Simulation summary

- monoclinic AuGeO6Te (#15): r2SCAN average volume per atom 12 Å3/atom
- Sr3Ni3Ga4 (R3m): r2SCAN average volume per atom 21 Å3/atom
- rhombohedral Eu6NpO12 (#148): r2SCAN average volume per atom 15 Å3/atom
- tetragonal CuNa2O2Rb (#107): r2SCAN average volume per atom 17 Å3/atom